compound, space group, system, method, low-frequency dielectric constant used as input to AMSET, effective polar optical phonon energy ħω_po [meV]
delafossite copper indium oxide, -, -, phonons at Γ and the response to a field (r2SCAN), 8.2, 60
K2InGaSn4, Cc, "temperature: 600, bands: hse06, carriers: holes, doping: 19", phonons at Γ and the response to a field (r2SCAN), 22.9, 9
CsCu₃O₂, P3̄m1, "temperature: 600, bands: hse06, carriers: holes, doping: 19", phonons at Γ and the response to a field (r2SCAN+U), 7.7, 11
Bi₂GeTe₄, R3̄m, "temperature: 600, bands: hse06, carriers: holes, doping: 19", phonons at Γ and the response to a field (r2SCAN+rVV10), 419.4, 16
BiIrSe₃, Pnma, "temperature: 600, bands: hse06, carriers: electrons, doping: 19", phonons at Γ and the response to a field (r2SCAN+rVV10), 31.5, 12
CuGa₃As₂Te₂, P4̄m2, -, phonons at Γ and the response to a field (r2SCAN+rVV10), 14.0, 30
BaSe2, I4/mcm, "temperature: 600, bands: hse06, carriers: electrons, doping: 19", phonons at Γ and the response to a field (r2SCAN+rVV10), 10.0, 18
CaPbSe2, P4/mmm, -, phonons at Γ and the response to a field (r2SCAN+rVV10), 41.6, 20
BaAgScTe₃, Cmcm, "temperature: 600, bands: hse06, carriers: electrons, doping: 19", phonons at Γ and the response to a field (r2SCAN), 22.2, 20
magnesium ditelluride (MgTe₂), Pbca, "temperature: 600, bands: hse06, carriers: holes, doping: 19", phonons at Γ and the response to a field (r2SCAN+rVV10), 12.3, 31
In₂Ga₂SiTe₄, C2, "temperature: 600, bands: hse06, carriers: electrons, doping: 19", phonons at Γ and the response to a field (r2SCAN+rVV10), 12.8, 21
AgScSe₂, P3m1, "temperature: 900, bands: hse06, carriers: electrons, doping: 19", phonons at Γ and the response to a field (r2SCAN), 18.1, 30
WRe₂Te₄, P1̄, "temperature: 600, bands: hse06, carriers: electrons, doping: 19", phonons at Γ and the response to a field (r2SCAN+rVV10), 15.9, 20
SnGeTe2, R3m, "temperature: 600, bands: hse06, carriers: holes, doping: 19", phonons at Γ and the response to a field (r2SCAN+rVV10), 168.7, 17
CuPdSe₂Cl, Pnma, "temperature: 600, bands: hse06, carriers: electrons, doping: 19", phonons at Γ and the response to a field (r2SCAN+rVV10), 16.8, 19
antiperovskite Li₃HTe, -, "temperature: 900, bands: hse06, carriers: holes, doping: 19", phonons at Γ and the response to a field (r2SCAN), 18.0, 52